PBE0-D3(BJ)//ωB97X-D3(BJ) gives the reactant complex of the gas-phase reaction Hf(CH3CH(CH3)O)4 + SiH3OH → Hf(CH3CH(CH3)O)3(OSiH3) + CH3CH(CH3)OH (singlet; second reactant: a molecular model of a lone silanol, in its smallest model; surface modeled: silica) (remark: not checked against measurements) an enthalpy at 298 K with respect to the infinitely separated reactants of -62.0 kJ mol⁻¹.
PBE0-D3(BJ)//ωB97X-D3(BJ) gives the reactant complex of the gas-phase oxidative addition RuCl2(CO)2 + NH3 → RuH(NH2)Cl2(CO)2 (singlet) (remark: not checked against measurements) an enthalpy at 298 K with respect to the infinitely separated reactants of -150.8 kJ mol⁻¹.
PW6B95-D3(BJ)//ωB97X-D3(BJ) gives a reaction intermediate of Rh(CH$_{2}$CHCH$_{2}$)(CO)$_{2}$ + BH$_{3}$ → RhH(CO)$_{2}$ + BH$_{2}$CH$_{2}$CHCH$_{2}$ (ligand exchange, gas phase) (singlet state, after bond formation but before bond cleavage) (remark: not checked against measurements) an enthalpy at 298 K with respect to the infinitely separated reactants of -81.4 kJ mol⁻¹.
r2SCAN-D4//ωB97X-D3(BJ) gives a reaction intermediate of MoO$_{2}$Br$_{2}$ + BH$_{3}$ → MoH(O)$_{2}$Br + BH$_{2}$Br (ligand exchange, gas phase) (singlet state, after bond formation but before bond cleavage) (remark: not checked against measurements) an enthalpy at 298 K with respect to the infinitely separated reactants of -53.5 kJ mol⁻¹.
r2SCAN-D4//ωB97X-D3(BJ) gives the product adduct in the gas-phase ligand-exchange reaction of AlH(CH$_{3}$)$_{2}$ with BCl$_{3}$ to give AlH(CH$_{3}$)Cl and BCl$_{2}$CH$_{3}$ (singlet spin state) (remark: not checked against measurements) an enthalpy at 298 K with respect to the infinitely separated reactants of -218.3 kJ mol⁻¹.
ωB97M-V//ωB97X-D3(BJ) predicts that the post-reaction complex of the abstraction NbBr$_{5}$ + SiH$_{3}$ → NbBr$_{4}$ + SiH$_{3}$Br in the gas phase (total electron spin 1/2) (remark: not checked against measurements) has an enthalpy at 298 K with respect to the infinitely separated reactants of -224.1 kJ mol⁻¹.
ωB97M-V//ωB97X-D3(BJ) gives an intermediate of the gas-phase reaction Al(CH3)3 + Si(OH)3(Si(OH)3) → Al(Si(OH)3)(CH3)2 + Si(OH)3(CH3) (singlet, whose only reacting bonds are the old Si-Si and the new Si-C; second reactant: a molecular model of an oxygen vacancy, which is an Si-Si bond; surface modeled: silica) (remark: not checked against measurements) an enthalpy at 298 K with respect to the infinitely separated reactants of -91.3 kJ mol⁻¹.
r2SCAN-D4//ωB97X-D3(BJ) gives an intermediate in the formation of Nb(NH$_{2}$NH)Br$_{4}$ and HBr from NbBr$_{5}$ and N$_{2}$H$_{4}$ by vapor-phase protonolysis (singlet state, with the old H-N and the new Nb-N as its only reacting bonds) (remark: not checked against measurements) an enthalpy at 298 K with respect to the infinitely separated reactants of -46.8 kJ mol⁻¹.
PW6B95-D3(BJ)//ωB97X-D3(BJ) predicts that the reactant complex of the gas-phase reaction HfCp2Cl2 + SiH(OSiH3)3 → HfHCp2Cl + SiCl(OSiH3)3 (singlet; second reactant: a molecular model of a hydride; surface modeled: silica) (remark: not checked against measurements) has an enthalpy at 298 K with respect to the infinitely separated reactants of -33.8 kJ mol⁻¹.
r2SCAN-D4//ωB97X-D3(BJ) gives a reaction intermediate of AlF$_{3}$ + BCl$_{3}$ → AlClF$_{2}$ + BCl$_{2}$F (ligand exchange, gas phase) (singlet state, after bond formation but before bond cleavage) (remark: not checked against measurements) an enthalpy at 298 K with respect to the infinitely separated reactants of -73.2 kJ mol⁻¹.
ωB97M-V//ωB97X-D3(BJ) gives the reactant complex of the gas-phase ligand exchange NbF5 + AlH(CH3)2 → NbHF4 + Al(CH3)2F (singlet) (remark: not checked against measurements) an enthalpy at 298 K with respect to the infinitely separated reactants of -97.6 kJ mol⁻¹.
ωB97M-V//ωB97X-D3(BJ) predicts that the reactant complex of the gas-phase ligand exchange MoO2Br2 + AlCl3 → MoO2BrCl + AlBrCl2 (singlet) (remark: not checked against measurements) has an enthalpy at 298 K with respect to the infinitely separated reactants of -88.3 kJ mol⁻¹.
ωB97M-V//ωB97X-D3(BJ) gives the entrance-channel complex of the gas-phase HfI$_{4}$ + Si(OCH$_{3}$)(OSiH$_{3}$)$_{3}$ → Hf(OSi(OSiH$_{3}$)$_{3}$)I3 + CH$_{3}$I reaction (singlet; second reactant: a molecular model of a methoxy group; surface modeled: silica) (remark: not checked against measurements) an enthalpy at 298 K with respect to the infinitely separated reactants of -104.4 kJ mol⁻¹.
r2SCAN-D4//ωB97X-D3(BJ) gives the reactant complex of the gas-phase abstraction Ni(dmap)2 + H → Ni(CH3N(CH3)CH2C(CH3)O)(dmap) + H2 (doublet; dmap: 1-dimethylamino-2-propoxide) (remark: not checked against measurements) an enthalpy at 298 K with respect to the infinitely separated reactants of -118.1 kJ mol⁻¹.
PW6B95-D3(BJ)//ωB97X-D3(BJ) gives an intermediate of the gas-phase abstraction MoO2I2 + H → MoO2I + HI (doublet, with both the old and the new bonds) (remark: not checked against measurements) an enthalpy at 298 K with respect to the infinitely separated reactants of -73.3 kJ mol⁻¹.
PW6B95-D3(BJ)//ωB97X-D3(BJ) predicts that the reactant complex of the gas-phase reaction MoO2Br2 + Si(OH)(NH2)3 → MoO(OSi(NH2)3)(OH)Br2 (singlet; second reactant: a molecular model of a silanol on nitride; surface modeled: silicon nitride) (remark: not checked against measurements) has an enthalpy at 298 K with respect to the infinitely separated reactants of -77.0 kJ mol⁻¹.